Computed values

Compound	Space group	Functional	Computed direct–fundamental bandgap difference (TASK) [eV]
Ba4SrO5	I4/m	TASK	0.00